Calculated properties

According to r2SCAN, KGd₄O₂N₃ in No. 166 has a calculated density of 7.75 g/cc, a signed distance to the hull of all other phases (positive above) of 1 meV atom⁻¹ and an atomization energy per atom of 5.93 eV/atom. At the r2SCAN level, LiMg₂B in No. 164 shows a calculated density of 1.62 g/cc, a signed distance to the hull of all other phases (positive above) of 46 meV atom⁻¹, an atomization energy per atom of 2.87 eV/atom and a DOS at the Fermi level of 0.32 per eV per atom.